CaIn in Pm-3m by r2SCAN meta-GGA → shear modulus 20.5 GPa, Young's modulus 52.1 GPa, Poisson ratio 0.27, density 4.55 g/cm³, hydrostatic bulk modulus 38.0 GPa, universal anisotropy index 4.6
AgBiO6Sr2 in P2_1/c by r2SCAN meta-GGA → shear modulus 29.4 GPa, Young's modulus 79.2 GPa, Poisson ratio 0.35, density 6.52 g/cm³, hydrostatic bulk modulus 74.7 GPa, universal anisotropy index 6.9
BaFeF4 in Cmc21 by r2SCAN+U → shear modulus 24.3 GPa, Young's modulus 64.0 GPa, Poisson ratio 0.32, density 4.88 g/cm³, hydrostatic bulk modulus 55.4 GPa, universal anisotropy index 0.68 [experimental value: density 4.74 g/cm³]
AlLa6Zn5 in Cmmm by r2SCAN meta-GGA → shear modulus 26.0 GPa, Young's modulus 66.0 GPa, Poisson ratio 0.27, density 6.16 g/cm³, hydrostatic bulk modulus 48.3 GPa, universal anisotropy index 1.0
AuY2Zn7 in P-4m2 by r2SCAN meta-GGA → shear modulus 23.5 GPa, Young's modulus 64.8 GPa, Poisson ratio 0.38, density 7.67 g/cm³, hydrostatic bulk modulus 89.0 GPa, universal anisotropy index 2.1
InMo3Te3 in P6_3/m by r2SCAN+rVV10 → shear modulus 25.4 GPa, Young's modulus 63.5 GPa, Poisson ratio 0.25, density 7.35 g/cm³, hydrostatic bulk modulus 35.1 GPa, universal anisotropy index 2.2
Al6PdRu5 in Immm by r2SCAN meta-GGA → shear modulus 116 GPa, Young's modulus 295 GPa, Poisson ratio 0.27, density 8.02 g/cm³, hydrostatic bulk modulus 213 GPa, universal anisotropy index 0.04
Al2Ga7Y3 in Cmmm by r2SCAN meta-GGA → shear modulus 45.5 GPa, Young's modulus 114 GPa, Poisson ratio 0.25, density 5.71 g/cm³, hydrostatic bulk modulus 76.4 GPa, universal anisotropy index 0.14